compound  symmetry  system  theory  remark  result
MnIn  P6/mmm, No. 191  +1% [11-20] uniaxial strain  LDA  -  density of states within about 0.2 eV of the Fermi level 1.238 states/eV per atom; spin polarisation near the Fermi level -56.69 %; largest spin moment on one atom 3.240 μB
La6Cu3Ni  Amm2, No. 38  -  HSE12s+SOC  -  density of states within about 0.2 eV of the Fermi level 0.899 states/eV per atom
HfRh2Pt  P4/mmm, No. 123  lattice fixed to that of HfRh2Ni  SCAN  -  density of states within about 0.2 eV of the Fermi level 0.456 states/eV per atom; mean Fermi velocity 5.988 10⁵ m/s
Sn3MnO  Pm-3m, No. 221  -  HSE  -  density of states within about 0.2 eV of the Fermi level 0.376 states/eV per atom; spin polarisation near the Fermi level -8.66 %; largest spin moment on one atom 4.804 μB
InGa4PBi4  R3m, No. 160  lattice fixed to that of InGa4PSb4  HSEsol  -  density of states within about 0.2 eV of the Fermi level 0.067 states/eV per atom
TaW4N5  Amm2, No. 38  -  OFR2  -  density of states within about 0.2 eV of the Fermi level 0.446 states/eV per atom
Sc3S4  I4/mmm, No. 139  -  BEEF-vdW  -  density of states within about 0.2 eV of the Fermi level 0.303 states/eV per atom
MnPd5P  P4/mmm, No. 123  lattice fixed to that of MnNi5P  HSE12  -  density of states within about 0.2 eV of the Fermi level 0.158 states/eV per atom; spin polarisation near the Fermi level 40.10 %; largest spin moment on one atom 4.266 μB
Nb4GaSiN2  P-6m2, No. 187  -  LDA  -  density of states within about 0.2 eV of the Fermi level 0.435 states/eV per atom
Nb3HfCN3  I4mm, No. 107  -  r²SCAN+D3(BJ)  -  density of states within about 0.2 eV of the Fermi level 0.451 states/eV per atom
TaW7  P4/mmm, No. 123  -  LDA  doubtful  density of states within about 0.2 eV of the Fermi level 0.373 states/eV per atom
TaB4  P6_3/mmc, No. 194  -  SCAN  -  density of states within about 0.2 eV of the Fermi level 0.239 states/eV per atom